crystal, space group, case, functional, remark, result
hafnium tungstate, #164, +1.6% biaxial strain parallel to (0001), optB88-vdW, doubtful: it relaxed to a cell whose proportions differ from the given one's by over 8%; without LO-TO splitting, highest Γ-point phonon frequency 1014 cm⁻¹
PdAlO2, R-3m, -, DFT-PBEsol, -, formation enthalpy -2.06 eV atom⁻¹